DFT results

| crystal | space group | theory | result |
|---|---|---|---|
| Bi2TlNaK2 | Ibam, orthorhombic | r2SCAN+rVV10 | bulk elastic modulus 18 GPa |
| CuRb2P3S9 | Cc, monoclinic | r2SCAN | formation energy -0.65 eV/atom |